Simulation summary

- ScAgSrF₆ (space group P3̄1c): DFT-r2SCAN r2SCAN gap without SOC 3.71 eV
- Hf₂AgNa₃Se₆ (space group C2/m): DFT-r2SCAN number of 4d electrons per silver atom in filled states 9.9, Ag 4d-band center vs. VBM (occupied states) -3.01 eV, number of 5d electrons per hafnium atom in filled states 2.6, number of 4p electrons per selenium atom in filled states 4.9, Se 4p-band center vs. VBM (occupied states) -2.52 eV
- OsZrP (space group P6̄2m): DFT-r2SCAN average QTAIM atomic volume of Zr 12.5 Å^3, average QTAIM atomic volume of Os 17.9 Å^3, average QTAIM atomic volume of P 15.6 Å^3
- TlIr(PO4)2 (space group C2/m): r2SCAN shifted to the HSE06 gap refractive index in the long-wavelength limit 2.50, ε_∞ 6.24, refractive index at 589 nm 1.77, birefringence Δn at long wavelengths 0.416, birefringence at a wavelength of 589 nm 1.549, lowest photon energy with direct absorption coefficient α_dir ≥ 1 μm⁻¹ 1.27 eV
- Cs3Bi3SnS8 (space group R-3m), 119Sn Mössbauer spectrum: r2SCAN+rVV10 chemical isomer shift of tin relative to SnO₂ or CaSnO₃ 1.08 mm/s, nuclear quadrupole splitting of Sn -0.12 mm/s, main component V_zz of the EFG tensor at Sn 1.46 ×10²¹ V/m², Sn quadrupolar asymmetry parameter η_Q 0.00
- DyRhIn5 (space group P4/mmm): DFT-r2SCAN DOS at the Fermi level 0.29 per eV per atom
- Al₂Pd₈B (space group C2/m): DFT-r2SCAN absorptive part of the interband relative permittivity at 0.5 eV 100, absorptive part of the interband relative permittivity at 0.75 eV 49, absorptive part of the interband relative permittivity at 1 eV 29, absorptive part of the interband relative permittivity at 1.25 eV 24, absorptive part of the interband relative permittivity at 1.5 eV 21, absorptive part of the interband relative permittivity at 2 eV 18
- SrAgGaSn2 (space group I-4m2): DFT-r2SCAN mean net atomic charge of Sr from Bader analysis 1.44 e, mean net atomic charge of Ag from Bader analysis -0.46 e, mean net atomic charge of Ga from Bader analysis -0.14 e, mean net atomic charge of Sn from Bader analysis -0.42 e
- Bi₂ZnRa₂ (space group Ibam): r2SCAN+rVV10 mean net atomic charge of Ra from Bader analysis 1.30 e, mean net atomic charge of Zn from Bader analysis 0.10 e, mean net atomic charge of Bi from Bader analysis -1.35 e
- Sn₄Au₂Na₃ (space group C2/m): DFT-r2SCAN absorption cross section per unit volume of a small sphere in water from 400 to 700 nm 10 μm²/μm³, absorption cross section per unit volume of a small sphere in water from 700 to 1350 nm 4.2 μm²/μm³
- PdBiAgF₆ (space group P4₂nm): r2SCAN shifted to the HSE06 gap refractive index in the long-wavelength limit 1.75, ε_∞ 3.05, refractive index at 589 nm 1.81, birefringence Δn at long wavelengths 0.027, birefringence at a wavelength of 589 nm 0.020, ν_d 12
- Au₄MgCa₂Ba (space group R3̄m): DFT-r2SCAN number of 5p electrons per barium atom in filled states 6.0, normalized first moment of the occupied Ba 5p projected density of states about E_F -14.15 eV, number of 5d electrons per gold atom in filled states 9.8, normalized first moment of the occupied Au 5d projected density of states about E_F -4.71 eV